First-principles data

Q: What does B3LYP give for Au31NaS16 in No. 166?
A: The heat of formation is -0.31 eV atom⁻¹.

Q: What does r2SCAN+rVV10 give for the (110) surface of K3AlF6 in Fm-3m (remark: about 0.9 eV less on a face of like energy; a learned potential puts a cut that couldn't be used 0.05 J/m² lower; the crystal distorts in a learned potential)?
A: The semilocal electron affinity χ = E_vac − EC is 0.76 eV and the depth of the valence band maximum below the vacuum level in semilocal DFT is 8.19 eV.

Q: What does r2SCAN, from the Fermi surface give for Cu8Sn in No. 139?
A: The ⟨ωp⟩ is 7.46 eV.

Q: What does DFT (r2SCAN) give for Cu3S4Sb in No. 31?
A: The heat of formation is -0.30 eV atom⁻¹.
When Cu3S4Sb (I-42m) is measured, the formation enthalpy is -200 kJ/mol (298 K, EMF).

Task: estimate the DFT (r2SCAN) result for La27CrIr17 in P1 (remark: the magnetic order is undecided).
Answer: maximum atomic magnetic moment μ_max 3.79 Bohr magnetons, saturation magnetisation μ_0M_s 0.00 T, absolute spin polarisation at the Fermi level 0.00 % and lowest energy among non-FM spin configurations, referenced to FM -2 meV per magnetic atom

Q: What does the study of doping limits (r2SCAN, against HSE06's band edges) give for CuIn3P2Te2 in Fmm2?
A: The p-type doping limit above the VBM is 0.54 eV, the depth of the n-type pinning level below the bottom of the conduction band is -0.04 eV and the lower of the two doping limits, each measured into the gap from its band edge is -0.04 eV.

Task: estimate the r2SCAN+rVV10 result for FeIr4 in No. 87.
Answer: maximum atomic magnetic moment μ_max 3.17 Bohr magnetons, saturation magnetisation μ_0M_s 0.00 T, absolute spin polarisation at the Fermi level 0.00 % and lowest energy among non-FM spin configurations, referenced to FM -27 meV per magnetic atom

Q: What does DFT (r2SCAN) give for Mn5Co6Ge in P-3m1?
A: The magnetic moment per atom is 1.75 μ_B/atom.

Task: estimate the DFT-PBEsol result for YCrB4-type AlB4Yb.
Answer: compression modulus 179 GPa

Task: estimate the hybrid DFT (HSE06) result for wurtzite-stannite Cu2MgS4Si.
Answer: calculated band-gap energy 3.07 eV
In experiments on Cu2MgS4Si (Pmn21), the band gap is 3.2 eV (orthorhombic).

Task: estimate the the study of doping limits (r2SCAN, against HSE06's band edges) result for Ga2AlAsTe3 in Cc.
Answer: p-type doping limit above the VBM -0.05 eV and depth of the n-type pinning level below the bottom of the conduction band 0.45 eV

Task: estimate the DFT (r2SCAN) result for Rh5Ti in No. 123.
Answer: density ρ 11.21 g cm⁻³, energy above the lowest-energy combination of other phases 16 meV/atom, E_coh 5.76 eV atom⁻¹ and N(EF) 0.89 per eV per atom